Computed values

Task: estimate the r2SCAN+rVV10 result for P42/nmc tetragonal HfO₂ containing 3.12% strontium and 3.12% molybdenum on the metal sites (zero pressure, one Hf₃₀SrMoO₆₄ SQS) (remark: the tetragonal cell is distorted, and is tetragonal only on average).
Answer: effective coordination number of O 3.2 and mean bond length of O 2.116 Å

Q: What does r2SCAN+rVV10 give for vacancy-compensated Gd-doped Pca2₁ Hf₀.₅Zr₀.₅O₂, Gd on 12.5% of cation sites and vacancies on 3.12% of O sites (coherent with the (001) plane of the polar phase at -2% biaxial strain, in its own most stable orientation, one SQS supercell (Hf₁₄Zr₁₄Gd₄O₆₂))?
A: The effective coordination number of O is 3.3 and the mean bond length of O is 2.140 Å.